Within ωB97M-V//r2SCAN+rVV10, the reaction Mn* + 2 Cl* + CNCH3(g) → Mn vacancy + MnCl2(CNCH3)(g) at a top Mn atom (originally bonded to 5 Cl) on MnCl$_{2}$(10$\bar{1}$4) (1.58 nm² supercell) (remark: not checked against measurements) is found to have an overall reaction energy per atom removed of 2.16 eV.
The reaction Zr* + 4 F* + iPrOH(g) → Zr vacancy + ZrF3(OiPr)(g) + HF(g) at a top Zr atom (originally bonded to 6 F; already out on the surface, 6.4 Å from its lattice site) on fluorinated ($\bar{1}$11) surface of monoclinic ZrO$_{2}$ with 18.0 F atoms per nm² (restructured surface, 1.33 nm² supercell) was studied in HSE06-D3(BJ)//r2SCAN+rVV10 (remark: r2SCAN+rVV10 missed its lab check on which materials etch; the surface has many rebuilt forms, and lower ones may exist; the surface is metastable, as it has a lower form), where its overall reaction energy per atom removed equals 2.74 eV.
Within ωB97M-V//r2SCAN+rVV10, the reaction Sc* + 3 F* + 2 HCOOH(g) → Sc vacancy + ScF(HCOO)2(g) + 2 HF(g) at a top Sc atom (originally bonded to 6 F) on ScF3(100) at its sixfold site (1.62 nm² cell) (remark: r2SCAN+rVV10 missed its lab check on which materials etch; includes a rearrangement of the surface; the vacancy's form may be peculiar to r2SCAN+rVV10) is found to have an overall reaction energy per atom removed of 4.12 eV.
The reaction Hf* + 4 F* + 2 H(Me2amd)(g) → HfF2(Me2amd)2(g) + 2 HF(g) (Me2amd = N,N'-dimethylacetamidinate) at the added Hf atom (originally bonded to 6 F) on HfF$_{4}$(100) carrying one additional HfF$_{4}$ formula unit (1.52 nm² supercell) was studied in RPBE//r2SCAN+rVV10 (remark: r2SCAN+rVV10 missed its lab check on which materials etch), where its overall reaction energy per atom removed equals 1.10 eV.